Simulation summary

[RPBE] Cu diffusion along the Σ7 (321)[-111] symmetric tilt grain boundary in fcc Au (remark: the same calculation in r2SCAN missed its lab check): migration barrier of the pair of substitutional Cu and a vacancy on Au sites (along [-111]) = 0.35 eV, migration barrier of the pair of substitutional Cu and a vacancy on Au sites (along [1-45]) = 0.41 eV